amorphous InGaZnO4 generated with a cooling rate of 270 K/ps, O atom (bonded to 2 In, 1 Ga and 1 Zn at 1.81 to 2.37 Å), defect-free, quenched sample 5 by LAK on r²SCAN geometries (remark: such values missed their lab check; a learned potential made the glass) → ¹⁷O C_Q -4.54 MHz